First-principles data

tetragonal Sr₅SSe₄ (space group I4/mmm, #139), at 1 gigapascals | r2SCAN meta-GGA (remark: without LO-TO splitting) | maximum zone-center phonon frequency (no LO-TO splitting) 239 cm-1
VGa (space group Cmcm), +0.75% biaxial strain in the (001) plane | r2SCAN meta-GGA | average DOS within approximately ±0.2 eV of the Fermi level 0.488 states/eV per atom | average vF 2.967 10⁵ m/s | strain energy 1.067 meV/atom | mean in-plane stress (negative in compression) 1.574 GPa
monoclinic InAlS₃ (space group C2/m, #12) | rVV10 | lowest Γ-point phonon frequency excluding acoustic modes (imaginary reported as negative) 47.35 cm-1
monoclinic Fr₂Li₃Br₅ (space group C2/m, #12) | r2SCAN+D3(BJ)-ATM | ΔHf -1.98 eV atom⁻¹